fluorine-terminated rutile SnO<sub>2</sub>(110) at 9.3 F nm⁻², reaction Sn* + 4 F* + 3 HI(g) → Sn vacancy + SnFI3(g) + 3 HF(g) at a top Sn atom (originally bonded to 5 O and 1 F), simulation cell with a 1.29 nm² cross-section parallel to the surface | rev-vdW-DF2//r2SCAN+rVV10 (remark: r2SCAN+rVV10 missed its lab check on which materials etch; sensitive to the slab's thickness) | ΔE<sub>rxn</sub> per atom removed (overall reaction): 2.70 eV